r2SCAN predicts that N at the Σ3 (111)[1-10] symmetric tilt grain boundary in bcc W (interstitial, 2.87 solute atoms per nm²) has a shortest nitrogen-tungsten distance of 2.12 Å, a net atomic charge of the N solute from Bader analysis of -1.60 e and a Δδn (normal expansion, relative to clean GB) of 0.02 Å.